Crystal & Symmetry & Case & Theory & Remark & Result \\
\hline
Ru$_{2}$ZrSi$_{2}$(1 0 0) surface & I4/mmm & thickness t = 8.1 Å & vdW-DF-cx & - & density of states within about 0.2 eV of the Fermi energy 0.638 states/eV per atom \\
Ti$_{2}$Sr$_{2}$As$_{2}$OF$_{2}$(1 0 0) surface & I4/mmm & thickness t = 4.0 Å & DFT-LDA & - & density of states within about 0.2 eV of the Fermi energy 0.513 states/eV per atom \\
LaBaTe$_{2}$(11$\bar{2}$0) surface & R$\bar{3}$m & thickness t = 11.6 Å & r2SCAN+rVV10 & doubtful & density of states within about 0.2 eV of the Fermi energy 0.559 states/eV per atom \\
Fe2CoB2 & P4/mbm & (101) surface, 7.6 Å film & BEEF-vdW & - & density of states within about 0.2 eV of the Fermi energy 0.899 states/eV per atom; near-E$_{F}$ spin polarization -34.54 %; largest single-site spin moment (m$_{max}$) 2.321 μB \\
InRhRuTi(1 1 0) surface & F$\bar{4}$3m & thickness t = 8.8 Å & r2SCAN+SOC & - & density of states within about 0.2 eV of the Fermi energy 0.533 states/eV per atom \\
V$_{2}$TaSi$_{6}$(0 0 1) surface & C222 & thickness t = 6.4 Å & DFT (PBEsol) & - & density of states within about 0.2 eV of the Fermi energy 0.991 states/eV per atom \\
NiTaSi(10$\bar{1}$0) surface & P$\bar{6}$2m & thickness t = 15.9 Å & r2SCAN meta-GGA & - & density of states within about 0.2 eV of the Fermi energy 0.680 states/eV per atom \\
Cs2NaTiBr6 & Fm-3m & - & DFT-LDA & - & density of states within about 0.2 eV of the Fermi energy 0.730 states/eV per atom; near-E$_{F}$ spin polarization 100 %; largest single-site spin moment (m$_{max}$) 0.980 μB \\
Ti3Cu2Al4 & C2/m & (001) surface, 20.3 Å film & HSE06 hybrid DFT & - & density of states within about 0.2 eV of the Fermi energy 0.391 states/eV per atom \\
Pd8Cu & I4/mmm & (110) surface, 5.8 Å film & r2SCAN+SOC & - & density of states within about 0.2 eV of the Fermi energy 1.536 states/eV per atom \\
Pt2Ag3 & P42/m & (110) surface, 8.9 Å film & vdW-DF3-opt1 & - & density of states within about 0.2 eV of the Fermi energy 0.610 states/eV per atom \\
Nb$_{3}$Ti$_{7}$(1 0 0) surface & C2/m & thickness t = 13.0 Å & HSEsol & - & density of states within about 0.2 eV of the Fermi energy 1.060 states/eV per atom \\